Computed values

We ran ωB97M-V//ωB97X-D3(BJ) on the gas-phase dissociation GeH2(NMe2) → GeH(NMe2) + H (remark: not checked against measurements) and found that its bond dissociation energy at 0 K is 1.64 eV.
We ran RPBE//rev-vdW-DF2 on the reaction HCN* → CH* + N* on Ru(0001) precovered with 5.9 N per nm² (1.02 nm² cell) (remark: not checked against measurements) and found that its reaction energy (each species adsorbed separately) is -0.34 eV.
When Sb-doped wurtzite GaN with Sb on 33.3% of cation sites (stress-free, Ga32Sb16N48 SQS supercell, one configuration, monodomain) is calculated with DFT-LDA (remark: not checked against measurements), the piezoelectric constant e31 is -0.58 C/m², the piezoelectric constant e15 is -0.03 C/m² and the piezoelectric constant e31,f of a clamped film is -0.19 C/m².
When gaseous WOS (name: oxosulfidotungsten) is calculated with ωB97X-D3(BJ) (remark: a ground state's spin is unsure), the harmonic wavenumber (mode 1 of 3 in ascending order) is 256 cm-1, the harmonic wavenumber (mode 2 of 3 in ascending order) is 584 cm-1 and the harmonic wavenumber (mode 3 of 3 in ascending order) is 1065 cm-1.
When an unsupported (110) film with a thickness of 0.63 nm, made of RuAl (ruthenium monoaluminide) in Pm-3m, No. 221 (slab of 3 atomic layers, ordered N adlayer (7.9 atoms/nm²) on the top surface) is calculated with r2SCAN meta-GGA, the density of states at the Fermi level (per atom of the conductor) is 0.564 states/(eV atom).
When the Σ7 (312) twin boundary in B20 CoSi is calculated with r2SCAN meta-GGA (remark: not checked against measurements; r2SCAN probably overstates its magnetism), the work of separation is 3.53 J/m².
When the Si_Ga defect in β-gallia (charge state q = +1, on a Ga lattice site with tetrahedral coordination) is calculated with r2SCAN meta-GGA, the distance from Si to O (the 3 nearest O) is 1.65 Å, the stretching force constant between Si and O (the 3 nearest O) is 19.9 eV/Å², the distance from Si to O (the 4th nearest O) is 1.66 Å and the stretching force constant between Si and O (the 4th nearest O) is 18.0 eV/Å².
When CH3NH2 adsorbed on C49 TiSi2(021) with Si termination (a < c < b setting) is calculated with detailed balance with unit sticking on RPBE//rev-vdW-DF2 (remark: the same calculation in rev-vdW-DF2 missed its lab check on binding energies), the log10 of the desorption rate constant in s⁻¹ (200 °C) is 11.8, the log10 of the desorption rate constant in s⁻¹ (300 °C) is 12.5 and the log10 of the desorption rate constant in s⁻¹ (400 °C) is 13.0.
When a free-standing 0.18 nm thick (111) film of Mo in Im-3m (2 atomic layers) is calculated with PBEsol on rescaled r²SCAN geometries, the density of states at the Fermi level (broadened, with the Fermi level inside its gap) is 0.000 states/(eV atom).
When a surface Si atom (bonded to H, Si and Ge, and to O of the adsorbate; level with the adsorbate-free surface's top heavy atom) beside reacted Hf(OMe)4 (inserted into a surface Ge-Si bond) on Si0.5Ge0.5(100)-(2×1) with the dangling bond of every dimer atom saturated by one H (surface coverage 0.82 nm⁻²) is calculated with r²SCAN+rVV10 (remark: one random arrangement of the alloy; other products may be lower), the bond length Si-H is 1.49 Å, the bond length Si-Si is 2.35 Å, the bond length Si-Ge is 2.39 Å and the bond length Si-O (to the adsorbate) is 1.72 Å.
We ran LC-ωPBE-D3(BJ)/SMD//B3LYP-D4 on the aqueous cleavage of the Si-N bond of Si(NHSiH3)3-NH2 (a cluster model of silicon nitride) by NH2O⁻ (3 further explicit waters, etchant at 1 mol/L, associative path) (remark: this method missed its lab check; a lower path may exist; ωB97M-V's Si-N barriers are far below those from measured etch rates) and found that its Gibbs energy barrier at 25 °C (largest rise from the reactants or any minimum reached first) is 70.2 kJ/mol and its log10 of the Eyring rate per bond in s⁻¹ (25 °C, 1 mol/L of etchant) is 0.5.
When gaseous IrI4 (name: iridium tetraiodide) is calculated with ωB97M-V//ωB97X-D3(BJ), the ground-state spin multiplicity is 2.
When Lu-doped wurtzite GaN with Lu on 8.33% of cation sites (zero external stress, single Ga44Lu4N48 SQS cell, lowest-lying free (unconstrained) switching path found, 48-f.u. cell) is calculated with DFT (PBEsol) (remark: not checked against measurements), the switching barrier is 98.5 meV per formula unit.
When the etch step *WBr2 + *Br → WBr3(g) (the W is an adatom, and takes Br from the terrace) on W(110) + 0.9 Br nm⁻² (terrace) (1.13 nm² surface cell) is calculated with transition-state theory on RPBE//r²SCAN+rVV10 (remark: not checked against measurements; the products lie above the transition state), the log10 of the rate constant of crossing the barrier in s⁻¹ (25 °C) is -8.6, the log10 of the rate constant of crossing the barrier in s⁻¹ (250 °C) is 0.5 and the log10 of the rate constant of crossing the barrier in s⁻¹ (600 °C) is 5.3.
We ran DFT (PBEsol) on B-doped wurtzite Ga0.75Sc0.25N with B on 16.7% of cation sites (stress-free, single Ga28Sc12B8N48 special quasirandom structure, collective polarization reversal through the hexagonal-BN-like intermediate) (remark: not checked against measurements) and found that its switching barrier is 237.2 meV per formula unit and its energy of the reversed state relative to the start, with the dopants left in place is -12.5 meV per formula unit.
When a surface Hf atom (bonded to 6 O, and to O of the adsorbate; 3.3 Å below the adsorbate-free surface's top heavy atom) beside intact adsorbed benzaldehyde on amorphous HfO2 with a surface OH density of 6.7 nm⁻² (surface coverage 0.84 nm⁻²) is calculated with HSE06 ΔSCF on r²SCAN+rVV10 geometries (remark: its lab check passed, but had no case like this; one small patch, and a learned potential made the glass; less sure for a transition metal in a compound), the core-level Hf 4f7/2 binding-energy shift (relative to the substrate's own line) is 0.29 eV.